| crystal | functional | remark | result |
|---|---|---|---|
| Ni2Si(100)/ZnAs(100) interface | r2SCAN+rVV10 | this method failed a lab check: work of separation | interface separation energy 2.36 J m⁻² |
| P63/mmc Ti2AlC(0001) on Pmn21 Cu2HgSiS4(010) | r2SCAN+rVV10 | this method failed a lab check: work of separation | interface separation energy 3.03 J m⁻² |
| Pd5B2(100)/RbNdS2(10-14) interface | r2SCAN+rVV10 | this method failed a lab check: work of separation | interface separation energy 1.15 J m⁻² |
| In(101)/CaAg(001) interface | r2SCAN+rVV10 | - | interface separation energy 1.59 J m⁻²; shortest film–substrate distance 2.80 Å; Φ(In) − Φ(CaAg) 0.764 eV |
| P4/mmm BaNb7O9(001) on Pnma P2O5(100) | r2SCAN+rVV10 | this method failed a lab check: work of separation | interface separation energy 1.01 J m⁻² |
| HfN(100)/K2O(111) interface | r2SCAN+rVV10 | this method failed a lab check: work of separation | interface separation energy 0.329 J m⁻² |
| Fm-3m BaF2(110) on F-43m TiPtSn(110) | r2SCAN+rVV10 | - | interface separation energy 1.16 J m⁻²; shortest film–substrate distance 1.91 Å; dipole-induced potential shift at the interface -1.52 eV |
| TaIr3(100)/LaP(100) interface | r2SCAN+rVV10 | this method failed a lab check: work of separation | interface separation energy 2.92 J m⁻² |